Simulation summary

α-cristobalite SiO2(101) with 2.4 OSiMe3 and 2.4 OH per nm², C atom (in a molecule with no bond to the surface; bonded to 3 H and C; one of 4 alike) of intact adsorbed Si(OEt)4, coverage 0.61 per nm²; PBEsol ΔSCF on r2SCAN+rVV10 geometries (remark: not checked against measurements; one of several forms of this termination); C 1s core-level shift (CLS) relative to C bonded to 3 H and C in gas-phase Si(OEt)4 -0.78 eV
clean (0001) face of Al₂O₃ in the alpha phase, C atom (bonded to O and Co, and to O of the surface) of intact adsorbed dicobalt hexacarbonyl tert-butylacetylene, coverage 0.73 per nm²; PBEsol ΔSCF on r2SCAN+rVV10 geometries (remark: not checked against measurements; a bond of the surface opens; less sure, as electrons probably drifted into a level that the hole pulls down); core-level C 1s binding-energy shift (relative to C bonded to O and Co in gaseous CCTBA, a mean over 6 such atoms) -0.02 eV